Calculations on K2PbC2O6 (R-3m, no. 166) with r²SCAN yield a crystal density of 4.05 g/cc, a decomposition energy ΔEd (compound minus competing phases) of 18 meV atom⁻¹ and an E_coh per atom of 5.06 eV/atom.
When ThSiS (tetragonal, P4/nmm) is measured, the density is 7.42 g/cm³ (powder, calculated from X-ray cell). With r²SCAN+rVV10, we obtain for ThSiS (I4/mmm, no. 139) a crystal density of 7.44 g/cc, an E_coh per atom of 6.27 eV/atom and a N(EF) of 0.16 per eV per atom.
With r²SCAN, we obtain for ZnBeLi2As2 (P-4m2, no. 115) a crystal density of 4.12 g/cc, a decomposition energy ΔEd (compound minus competing phases) of 77 meV atom⁻¹ and an E_coh per atom of 2.89 eV/atom.
With r²SCAN, we obtain for Zn3Ru (Pm-3m, no. 221) a crystal density of 9.24 g/cc, an E_coh per atom of 2.85 eV/atom and a N(EF) of 0.33 per eV per atom.
With r²SCAN, we obtain for MgGa3Ge (P4/nmm) a crystal density of 5.39 g/cc, a decomposition energy ΔEd (compound minus competing phases) of 159 meV atom⁻¹, an E_coh per atom of 2.77 eV/atom and a N(EF) of 0.35 per eV per atom.
Calculations on Hg4Pt (Im-3m, no. 229) with r²SCAN yield a crystal density of 13.35 g/cc, a decomposition energy ΔEd (compound minus competing phases) of -88 meV atom⁻¹, an E_coh per atom of 1.66 eV/atom and a N(EF) of 0.21 per eV per atom.
With r²SCAN+rVV10, we obtain for GaTi2H (I4/mcm, no. 140) a crystal density of 5.48 g/cc, a decomposition energy ΔEd (compound minus competing phases) of -36 meV atom⁻¹, an E_coh per atom of 4.38 eV/atom and a N(EF) of 0.49 per eV per atom.
Calculations on Sn2Fe3Ge (P6/mmm, no. 191) with r²SCAN yield a crystal density of 7.62 g/cc, a decomposition energy ΔEd (compound minus competing phases) of 117 meV atom⁻¹, an E_coh per atom of 4.00 eV/atom and a N(EF) of 0.45 per eV per atom.